Computed values

monoclinic germanium(II) sulfide [P21/m, #11] was studied in r2SCAN+rVV10, where its elastic constant C46 equals 0.8 GPa.

orthorhombic Bi2PtCa3 [Pnma, #62] was studied in r2SCAN+rVV10, where its cell volume per atom equals 28.6 Å³/atom.

Within r2SCAN, HoAuIn [P-62m] is found to have a volume-normalised absorption cross-section of a small spherical particle in water over 400–700 nm of 15 μm²/μm³ and a volume-normalised absorption cross-section of a small spherical particle in water over 700–1350 nm of 3.5 μm²/μm³.

Zr4Zn2C [Fd-3m] was studied in r2SCAN, where its formation energy equals -0.47 eV per atom.